{"formula": "a single Ta adatom on Al(110)", "xc": "r²SCAN+rVV10", "distance to the nearest Al atom (at the easiest hop's saddle) [Å]": 2.50, "height above the clean surface's outermost atom (at the easiest hop's saddle) [Å]": 1.83, "magnitude of its Hirshfeld spin moment (at the easiest hop's saddle) [μB]": 1.67}